r2SCAN predicts that Sc10Ga3Bi3 in P-62m, #189 has a second-order elastic constant C11 of 161 GPa, a second-order elastic constant C12 of 53.9 GPa, a second-order elastic constant C13 of 33.2 GPa, a second-order elastic constant C33 of 124 GPa and a second-order elastic constant C44 of 50.5 GPa.